Formula; Case; Theory; Shortest nonbonded Cl···S distance between adsorbate Cl and surface S [Å]; Maximum adsorption-induced Ta–Cl bond length change [Å]
TaCl5 adsorbed on a free monolayer of WS2; coverage 0.72 per nm², intact; r²SCAN+rVV10; 3.55; -0.004